Simulation summary

Task: estimate the revTPSS result for trigonal Al1 Ga1 In2 N4 (P3m1, #156).
Answer: computed widest gap near the Fermi level 0.404 eV and computed gap between filled and empty levels 0.404 eV

Task: estimate the HSE06@PBE result for tetragonal Al1 In1 Li2 S4 (I-4, #82).
Answer: computed widest gap near the Fermi level 3.999 eV and computed gap between filled and empty levels 3.999 eV

Task: estimate the GGA-PBE result for monoclinic Nb1 O8 Sc2 Ta1 (P2, #3).
Answer: computed widest gap near the Fermi level 3.715 eV and computed gap between filled and empty levels 3.715 eV

Task: estimate the PBE0 result for N substituting for O (next to 3 Mg and 1 Zn) in MgZnO2 (P3m1) (1 in 16).
Answer: computed widest gap near the Fermi level 2.133 eV, computed gap between filled and empty levels 0.000 eV, net spin moment of the cell 1 μB and largest spin moment on one atom 0.565 μB
As measured, Mg0.5Zn0.5O (alloy) has a band gap of 4.5 eV (film).

Q: What does HSE06 give for tetragonal Ba1 O6 Pb1 Ti2 (I4mm, #107)?
A: The computed widest gap near the Fermi level is 3.177 eV and the computed gap between filled and empty levels is 3.177 eV.

Task: estimate the PBEsol+D3(BJ) result for Sb substituting for Sn in CdZnSnGeO6 (R3) (1 in 4).
Answer: computed widest gap near the Fermi level 1.203 eV and computed gap between filled and empty levels 0.000 eV

Q: What does r²SCAN give for O at the N position (O_N) (next to 3 Si and 1 Zn) in rhombohedral N2 Si1 Zn1 (R3m, #160) (on 1 of 14 sublattice sites)?
A: The computed widest gap near the Fermi level is 0.477 eV and the computed gap between filled and empty levels is 0.000 eV.

Task: estimate the r²SCAN result for O at the N position (O_N) in a sheet of B1 N1 (on 1 of 16 sublattice sites).
Answer: computed widest gap near the Fermi level 4.879 eV and computed gap between filled and empty levels 0.000 eV